{"formula": "an O vacancy with added 2 H near the interface of amorphous Al2O3 on amorphous InGaZnO4", "case": "0.7 Å into the amorphous InGaZnO4 from interface 2", "xc": "DFT-r2SCAN", "remark": "one site in one model; a lower structure may be missing; the passivant doesn't stay bonded at the defect; an unsure charge correction; its depth differs with its charge; not checked against measurements", "binding energy (positive if bound) relative to 2 free H atoms (Fermi level at the VBM of amorphous InGaZnO4) [eV]": 9.56, "binding energy (positive if bound) relative to 2 free H atoms (Fermi level at mid-gap of amorphous InGaZnO4) [eV]": 8.05, "binding energy (positive if bound) relative to 2 free H atoms (Fermi level at the CBM of amorphous InGaZnO4) [eV]": 6.54}
{"formula": "an O vacancy with added 2 H near the interface of amorphous HfO2 on amorphous InGaZn4O7", "case": "0.2 Å into the amorphous HfO2 from interface 1", "xc": "DFT-HSE06", "remark": "one site in one model; not checked against measurements", "binding energy (positive if bound) relative to 2 free H atoms (charge 0 before and after) [eV]": 5.51}
{"formula": "an O vacancy with added 2 H near the interface of amorphous SiO2 on amorphous InGaZnO4 (model 2)", "case": "5.7 Å into the amorphous SiO2 from interface 2", "xc": "HISS", "remark": "one site in one model; not checked against measurements", "binding energy (positive if bound) relative to 2 free H atoms (charge +2 before and after) [eV]": 4.45, "binding energy (positive if bound) relative to 2 free H atoms (charge 0 before and after) [eV]": 6.76, "binding energy (positive if bound) relative to 2 free H atoms (Fermi level at the CBM of amorphous InGaZnO4) [eV]": 6.76}
{"formula": "oxygen vacancy with 2 incorporated hydrogen atoms near the interface of amorphous Al₂O₃ on amorphous InGaZn₄O₇", "case": "2.2 Å into the amorphous InGaZn4O7 from interface 1", "xc": "DFT-r2SCAN", "remark": "one site in one model; a lower structure may be missing; not checked against measurements", "binding energy (positive if bound) relative to 2 free H atoms (charge +2 before and after) [eV]": 6.16}
{"formula": "an O vacancy with added 2 H near the interface of amorphous Al2O3 on amorphous InGa3Zn2O8", "case": "5.2 Å into the amorphous Al2O3 from interface 1", "xc": "HISS", "remark": "one site in one model; not checked against measurements", "binding energy (positive if bound) relative to 2 free H atoms (charge +1 before and after) [eV]": 3.78, "binding energy (positive if bound) relative to 2 free H atoms (charge 0 before and after) [eV]": 5.47}
{"formula": "an O vacancy with added 2 H near the interface of amorphous HfO2 on amorphous InGa3Zn2O8", "case": "0.2 Å into the amorphous HfO2 from interface 1", "xc": "DFT-HSE06", "remark": "one site in one model; not checked against measurements", "binding energy (positive if bound) relative to 2 free H atoms (charge 0 before and after) [eV]": 4.20}